{"compound": "YMg2", "space_group": "I4/mmm", "method": "PBEsol", "theoretical bandgap energy [eV]": 0.00}
{"compound": "Pd2NbCd", "space_group": "P4/mmm", "method": "BEEF-vdW", "N(E) within ~0.2 eV of EF [states/eV per atom]": 0.534, "average electron speed at the Fermi level [10⁵ m/s]": 4.957, "GH [GPa]": 53.79, "modulus of elasticity (Hill average) [GPa]": 142.0, "c11 [GPa]": 230.7, "c12 [GPa]": 66.64}
{"compound": "Au2SrBa4S7O", "space_group": "Cm", "method": "HSE06", "unit-cell parameter a [Å]": 12.76, "b [Å]": 9.644, "c-axis lattice parameter [Å]": 8.111, "crystal density [g/cc]": 5.310, "⟨dNN⟩ [Å]": 2.500, "angle between the a and c axes of the conventional cell [deg]": 127.2}
{"compound": "W2NbS4Te2", "space_group": "Cm", "system": "at a pressure of 1.5 GPa", "method": "HSE06+D3(BJ)", "V/N [Å³/atom]": 18.7}
{"compound": "WMoO4Cl4", "space_group": "Pm", "method": "rVV10", "remark": "doubtful", "hole eff. mass (directional harmonic avg.) [mₑ]": 1.779}
{"compound": "B11 TiAg", "space_group": "P4/nmm", "system": "+1.2% shear strain between [100] and [001]", "method": "EAM (force field)", "remark": "without LO-TO splitting", "highest optical phonon frequency at Γ [cm-1]": 258}
{"compound": "Cu4SiGeS6", "space_group": "Cm", "method": "PET-OMat-S (machine-learned potential)", "ΔEf [eV/atom]": -0.39}
{"compound": "ScSbO4", "space_group": "Cmmm", "method": "r2SCAN", "electron effective mass [mₑ]": 0.37}
{"compound": "Ir3Mn", "space_group": "P4/mmm", "system": "(110)-plane biaxial strain: +1.5%", "method": "PBEsol", "remark": "not the ground state", "out-of-plane strain ε⊥ for the (110) orientation [%]": -0.683}
{"compound": "TiAg4Te4", "space_group": "I-42m", "system": "(110)-plane biaxial strain: -1.5%", "method": "HSE06", "theoretical bandgap energy [eV]": 1.57}
{"compound": "TlYGeCl6", "space_group": "P312", "method": "LDA", "electron effective mass [mₑ]": 1.16}
{"compound": "BeZnSe2", "space_group": "Pmn21", "method": "PET-OMat-S (machine-learned potential)", "ΔEf [eV/atom]": -0.74}